Calculated properties

Formula	Case	Functional	Remark	min. B-H bond distance [angstrom]	Longest B–H bond [angstrom]	Vertical distance above the highest heavy atom of the adsorbate-free surface [angstrom]
clean MgO(100) slab	B atom (in B2H6; bonded to 4 H) of reacted B2H6 (rearranged), surface coverage 0.71 nm⁻²	r2SCAN+rVV10	other products may be lower	1.20	1.28	2.7